{"compound": "Ru(10-11) with adsorbed SiH4", "method": "detailed balance with unit sticking on RPBE//rev-vdW-DF2", "remark": "the same calculation in rev-vdW-DF2 missed its lab check on binding energies; some starts fell apart, so it may be short-lived", "log₁₀ of the desorption rate coefficient in s⁻¹ at 200 °C": -2.5, "log₁₀ of the desorption rate coefficient in s⁻¹ at 300 °C": 0.4, "log₁₀ of the desorption rate coefficient in s⁻¹ at 400 °C": 2.5}
{"compound": "cyclo[C(CH2CH3)(SiH3)CHCHCHCH] on the Si termination of IrSi(011) (axis setting b < a < c)", "method": "detailed balance with unit sticking on rev-vdW-DF2", "remark": "this method missed its lab check on binding energies", "log₁₀ of the desorption rate coefficient in s⁻¹ at 200 °C": 0.8, "log₁₀ of the desorption rate coefficient in s⁻¹ at 300 °C": 4.0, "log₁₀ of the desorption rate coefficient in s⁻¹ at 400 °C": 6.2}